DFT results

GeCr2SiSe6, Ga substituting for Si in a sheet, 1 in 4
functional: DFT-PBE
a-axis length: 6.353 Å
distance between the outermost atomic planes: 3.265 Å
mean dopant–neighbour distance over the 4 closest atoms: 2.417 Å
ΔA_atom/A_atom: 1.035 %

ZrSn3S4Se4 in P3m1, chlorine-on-sulfur substitution (site 1 of 4), 1 in 12
functional: PBE+D3(BJ)
a-axis length: 3.733 Å
lattice parameter c: 23.75 Å
mean dopant–neighbour distance over the 3 closest atoms: 2.775 Å
change in average atomic volume: 0.529 %

RuIr3O8 in Cmmm
functional: DFT-PBEsol
a-axis length: 6.333 Å
b: 6.335 Å
lattice parameter c: 6.298 Å
calculated density: 10.59 g/cm^3
average nearest-neighbor distance ⟨d_NN⟩: 1.953 Å
shortest interatomic distance: 1.939 Å

PtAu in P-6m2, Cu substituting for Au, 1 in 18
functional: DFT-PBEsol
a-axis length: 2.772 Å
lattice parameter c: 4.768 Å
mean dopant–neighbour distance over the 12 closest atoms: 2.783 Å
change in average atomic volume: -0.869 %

YCu3Te3 in R-3
functional: DFT-PBEsol
a-axis length: 7.308 Å
lattice parameter c: 20.66 Å

hafnium titanate (HfTiO4) in Pmn21, chlorine-on-oxygen substitution (site 1 of 4), 1 in 16
functional: DFT-PBEsol
a-axis length: 3.815 Å
b: 6.031 Å
lattice parameter c: 9.481 Å
mean dopant–neighbour distance over the 3 closest atoms: 2.673 Å
change in average atomic volume: -1.937 %

rhombohedral Al4C3 in R-3m, Ge substituting for Al (site 2 of 2), 1 in 16
functional: DFT (r2SCAN)
a-axis length: 3.356 Å
lattice parameter c: 24.87 Å
mean dopant–neighbour distance over the 4 closest atoms: 2.137 Å
change in average atomic volume: 1.101 %

In3Al2PAs4 in Cm
functional: DFT-PBE
a-axis length: 13.95 Å
b: 4.211 Å
lattice parameter c: 10.29 Å
calculated density: 4.598 g/cm^3
average nearest-neighbor distance ⟨d_NN⟩: 2.502 Å
angle β between the conventional lattice vectors a and c: 119.4 °

MgCdCl4, sheet
functional: DFT-PBEsol
a-axis length: 3.706 Å
b: 6.456 Å
average nearest-neighbor distance ⟨d_NN⟩: 2.529 Å
distance between the outermost atomic planes: 2.853 Å
Cl–neighbour distance averaged over the 3 closest atoms: 2.567 Å

BaSnP2O8 in C2/m, silicon-on-phosphorus substitution, 25% Si
functional: DFT (r2SCAN)
a-axis length: 8.285 Å
b: 5.331 Å
lattice parameter c: 7.853 Å
mean dopant–neighbour distance over the 4 closest atoms: 1.618 Å
change in average atomic volume: 1.490 %

Mg5Zn in P2/m, Ag substituting for Zn, 1 in 4
functional: DFT-PBEsol
a-axis length: 5.347 Å
b: 3.174 Å
lattice parameter c: 14.68 Å
mean dopant–neighbour distance over the 12 closest atoms: 3.012 Å
change in average atomic volume: -0.141 %

1T-SnSe2 in P-3m1, S substituting for Se, 1 in 18
functional: r2SCAN+D3(BJ)
a-axis length: 3.820 Å
lattice parameter c: 6.189 Å
mean dopant–neighbour distance over the 3 closest atoms: 2.602 Å
change in average atomic volume: -0.620 %

Zr2PtNi in Amm2
functional: DFT-PBEsol
a-axis length: 4.136 Å
b: 3.370 Å
lattice parameter c: 10.08 Å
calculated density: 10.31 g/cm^3
average nearest-neighbor distance ⟨d_NN⟩: 2.696 Å
shortest interatomic distance: 2.680 Å

VPtSe2Te2 in Pm, phosphorus-on-selenium substitution (next to 2 Pt and 1 V), 1 in 8
functional: PBE+D3(BJ)
a-axis length: 5.775 Å
b: 3.721 Å
lattice parameter c: 6.097 Å
mean dopant–neighbour distance over the 3 closest atoms: 2.440 Å
change in average atomic volume: -0.517 %

LaBi2 in Cmce
functional: DFT-PBEsol
a-axis length: 6.564 Å
b: 6.439 Å
lattice parameter c: 18.09 Å

hexagonal GeSb4Te7 in P-3m1
functional: rev-vdW-DF2
a-axis length: 4.308 Å
lattice parameter c: 23.49 Å
experiment: a = 4.21, c = 23.65 Å (hexagonal)